[r²SCAN] Ge-doped polar orthorhombic Hf0.5Zr0.5O2 (Pca2₁) with Ge on 6.25% of cation sites, (001) thin film, 0% epitaxial strain, one Hf15Zr15Ge2O64 SQS supercell, lowest unconstrained path found for ferroelectric switching of 32 f.u. (remark: not checked against measurements): switching barrier Eb = 17.8 meV per formula unit
[LAK on r2SCAN geometries] amorphous indium gallium zinc oxide with an atomic ratio of In:Ga:Zn = 1:3:2, O atom (bonded to 1 In and 2 Ga at 1.85 to 2.15 Å), no defects, quench #3 (remark: such values missed their lab check; a learned potential made the glass): ¹⁷O C_Q = 4.18 MHz
[r²SCAN] Zn-decorated Σ11 (113)[1-10] STGB of FCC Cu, occupying Cu lattice sites, 3.14 solutes per nm²: min. Zn-Cu interatomic distance, d_min = 2.54 angstrom, Bader partial charge on the Zn solute = 0.25 e, GB expansion along the plane normal, referenced to the clean GB = 0.05 angstrom
[ωB97M-V/SMD//B3LYP-D4] H3O⁺-assisted hydrolysis of Si(CH3)(NH2)2–NHSiH3 (a cluster mimicking SiCN) at the Si–N bond in water, microsolvated by 3 extra waters, 1 mol/L etchant, associative route (remark: this method missed its lab check; probably overstates the barrier, as another protonated group would leave first; ωB97M-V's Si-N barriers are far below those from measured etch rates): Gibbs free energy of activation ΔG‡ at 25 °C for the greatest climb from the reactants or any previously reached minimum (whether or not on the path) = 72.8 kJ/mol, log₁₀(k_TST/s⁻¹) per bond (25 °C, [etchant] = 1 M) = 0.0
[RPBE ΔSCF on r2SCAN+rVV10 geometries] bare Mo(110) slab, Si atom (in ClH2Si; bonded to 2 H and Cl, and to 3 Mo of the surface) of the adsorbed product of the step SiH2Cl2 → SiH2Cl* + Cl*, coverage = 0.89/nm2 (remark: its lab check passed, but had no case like this; the product may have lower forms): Si 2p3/2 binding energy (referenced to the Fermi level, calibrated to one measured line) = 100.36 eV
[r2SCAN+rVV10] charge-compensated Ni-doped tetragonal HfO2 (P42/nmc) with Ni on 6.25% of cation sites and vacancies on 3.12% of O sites, fully relaxed Hf30Ni2O62 supercell, one special quasi-random structure (remark: the tetragonal cell is distorted, and is tetragonal only on average): unit-cell volume per cation site = 32.77 Å^3, net spin magnetization per simulation cell (FM initial moments) = 4 Bohr magnetons
[r2SCAN on PBEsol geometries] hexagonal Ru (space group #194), Ru-site Y at an ⟨a⟩ edge dislocation of the prismatic slip system, dislocation with 1/3⟨11-20⟩ Burgers vector on the (1-100) slip plane, line sense along [0001], supercell length 8.5 Å per defect along the line (remark: this method missed its lab check in other metals): defect–dislocation interaction energy, with attraction counted as positive = 3.63 eV
[r2SCAN with HSE06 band edges] BN (space group F-43m), interstitial Li, with the pure elements as reservoirs (remark: a lower state may be missing; not checked against measurements): formation energy for EF in the middle of the band gap = 4.47 eV, favoured charge state with the Fermi energy at the middle of the band gap = 1 e
[r²SCAN] an SnS-type monolayer of SnSe, at -1% biaxial strain, in a form with the cell's two metals shifted opposite ways, on the polar form's lattice (remark: not checked against measurements): total-energy difference E − E(polar) = 79.10 meV per 4-atom cell
[ωB97M-V/SMD//B3LYP-D4 with 12 explicit outer waters] proton-coupled electron transfer [Mo(OH)3(H2O)3]⁺ + e⁻ + H⁺ → [Mo(OH)2(H2O)4]⁺ in water (remark: the method's mean absolute error on like measurements is 0.19 V): E° vs SHE = 0.10 V
[r2SCAN+rVV10] a shorted capacitor of polar (Pca21) Hf0.5Zr0.5O2 (111) between Ru(0001) electrodes, 6 cation planes thick, ordered alloy, hcp Ru strained to fit the film, abrupt single-domain model, polarization counted from cubic fluorite, with W in place of all the outermost cations and 1 O added for each outermost cation at its top interface, polarized away from the top interface (remark: not checked against measurements; the film became distorted at an interface): change in the top electron barrier on going from the stoichiometric to the off-stoichiometric interface = -0.05 eV
[rev-vdW-DF2] transfer of CH2CHCHCH from adsorbed Rh(CH2CHCHCH) to the Rh(111) surface, leaving a Rh adatom: Rh-C bond length in the transition state (breaking bond) = 2.73 angstrom, modulus of the imaginary harmonic frequency of the transition structure on a rigid slab = 130 cm-1, net atomic Bader charges summed over the adsorbate in the transition state = -0.25 e, ZPE(TS) − ZPE(reactant state) = -0.03 eV
[r²SCAN] a-GaZnO (Ga:Zn = 2:1), Ga atom (with a share of the trapped electrons; neighbours O at 1.86, 1.94 and 1.95 Å; nearest metal Ga at 2.53 Å; 1.42 Å from the defect) at an O vacancy holding one H (charge -1; as H on metal; the missing O was bonded to 3 Ga; nearest metals Ga at 1.4 Å, Ga at 1.6 Å, Ga at 2.2 Å, Ga at 3.4 Å and Zn at 3.4 Å) (remark: not checked against measurements; a learned potential made the glass; metals trap two of the electrons, and in HSE06 such forms are almost never as stable as charge +1; without the cell's charged background, about 0.2 eV higher per unit of positive charge; with the core hole its sign may differ): initial-state Ga 1s core-level binding energy shift relative to the Ga average in the defect-free film = -0.06 eV, initial-state chemical shift of the Ga 1s XPS binding energy from the same atom's defect-free value = -0.28 eV
[transition-state theory on RPBE//r2SCAN+rVV10] Cl-covered Si(110), reaction SiH4(g) + Cl* → H* + SiH3Cl(g) (exchange with a surface group; the two bonds swap partners) at a surface Si atom, 1.25 nm² cell (remark: not checked against measurements; includes the strain of a crowded layer): log10 r (r in s⁻¹ per free site), from the gas phase at 1 Torr and 400 °C = -20.1, log10 r (r in s⁻¹ per free site), from the gas phase at 1 Torr and 600 °C = -14.9, log10 r (r in s⁻¹ per free site), from the gas phase at 1 Torr and 800 °C = -11.6, log10 r (r in s⁻¹ per free site), from the gas phase at 1 Torr and 1000 °C = -9.3
[r²SCAN] polar o-phase of Hf0.5Zr0.5O2 (Pca2₁), (001)-oriented film at -3% biaxial strain, single Hf16Zr16O64 special quasirandom structure (remark: not checked against measurements): calculated band gap Eg = 4.5 eV
[rev-vdW-DF2//r2SCAN+rVV10] CHF3/a-InGaZnO4 with 6.9 surface OH groups per nm², associative (non-dissociative) adsorption at 0.86 nm⁻² (remark: not checked against measurements; one small patch, and a learned potential made the glass; the surface is metastable, as it has a lower form): energy of adsorption, negative when adsorption is favorable = -0.41 eV